DFT results

compound & symmetry & system & method & remark & result \\
\hline
amorphous Si3N4 with surface densities of 4.3 NH2 and 4.3 NH per nm² & - & Hf(NO3)4 adsorbed on a full inhibitor layer of acetic acid (bound by AcOH + NH2* → C2H3O2* + NH3; 4.3 per nm²), in-plane cell area 1.16 nm² & transition-state theory on r²SCAN+rVV10 & not checked against measurements; one patch of a glass that a learned potential made; the slab has a lower form; with estimated vibrations & Arrhenius E_des for intact molecular desorption at 250 °C 1.27 eV; log10 of the frequency factor for molecular desorption in s⁻¹ at 250 °C 20.5; log10(k_des/s⁻¹) for molecular desorption at 150 °C 5.4; log10(k_des/s⁻¹) for molecular desorption at 250 °C 8.3; log10(k_des/s⁻¹) for molecular desorption at 350 °C 10.3 \\
wurtzite CdSe & P63mc & interstitial Ru & r²SCAN+rVV10 with HSE06 band edges & a lower state may be missing; such peaks were too low in GaN & emission peak energy for radiative hole capture in charge state 0 1.02 eV \\
bare Si(100), with buckled dimers (p(2×2)) & - & reacted SiH3(NEt2) (split into SiH3 (on Si) and C4H10N (on Si)), coverage 0.85 per nm² & r²SCAN on r²SCAN+rVV10 geometries & other products may be lower & adsorption-induced vacuum level shift ΔE_vac (relative to the surface without adsorbate) -0.51 eV \\
a-SiO2 with an OH site density of 4.1 sites/nm² & - & (cyclopentadienyl)tris(dimethylamido)hafnium adsorbed on a full inhibitor layer of pivalic acid (bound by tBuCOOH + OH* → C5H9O2* + H2O; 2.8 per nm²), in-plane cell area 1.45 nm² & transition-state theory on rev-vdW-DF2//r²SCAN+rVV10 & not checked against measurements; one patch of a glass that a learned potential made; the slab has a lower form; with estimated vibrations & Arrhenius E_des for intact molecular desorption at 250 °C 0.72 eV; log10(k_des/s⁻¹) for molecular desorption at 150 °C 10.5; log10(k_des/s⁻¹) for molecular desorption at 250 °C 12.2 \\
Ir(111) surface with a 1/4 ML (2×2) oxygen overlayer in fcc hollow sites & - & Pt atom (in C9H15Pt; bonded to 8 C) of the adsorbed product of the step Pt(MeCp)Me3 → C9H15Pt* + H* (Pt(MeCp)Me3 dissociates at a C-H bond of the ring's methyl), adsorption density 0.98 nm⁻² & r²SCAN ΔSCF on r²SCAN+rVV10 geometries & not checked against measurements; the product may have lower forms; less sure for a transition metal in a compound & core-level Pt 4f7/2 binding-energy shift (relative to Pt bonded to 8 C in gaseous Pt(MeCp)Me3, after adding the adsorbate-free surface's work function) 0.10 eV; initial-state part of the Pt 4f7/2 shift (relative to Pt bonded to 8 C in gaseous Pt(MeCp)Me3, after adding the adsorbate-free surface's work function) 2.09 eV; final-state (screening) part of the Pt 4f7/2 shift (relative to Pt bonded to 8 C in gaseous Pt(MeCp)Me3, after adding the adsorbate-free surface's work function) -1.99 eV \\
AlCo & Pm-3m & suspended (110)-oriented film, 0.2 nm in thickness,, 1-atom-thick layer & PBEsol & not checked against measurements & energy ΔE above the bulk crystalline phase (T = 0 K) 1.642 eV per atom; effective surface energy γ_eff at 0 K (excess energy per nominal area) 2.33 J m-2 \\
Σ3 (55-1)/(117)[1-10] asymmetric tilt grain boundary in rock-salt TiC & - & - & LAK + Landauer transport & the same calculation in r2SCAN missed its lab check on pure metals' clean boundaries & specific resistance 19.4 fΩ m²; electron reflection coefficient R (mean), (55-1) side incidence 86.4 %; electron reflection coefficient R (mean), (117) side incidence 85.8 %; specific Landauer conductance (per unit area) 0.04444 ×10¹⁵ S/m² \\
interstitial F in amorphous In-Ga-Zn oxide (In:Ga:Zn = 1:1:4) & - & at a site where it rests at charge -1 as a fluoride ion, with F bonded to Zn at 2.04 Å, Zn at 2.26 Å, Zn at 2.43 Å, In at 2.50 Å, Fermi level at the conduction band minimum, against ½F2 & r2SCAN & a learned potential made the glass; not checked against measurements; one site in one model & formation energy of the defect in the -1 charge state -3.36 eV \\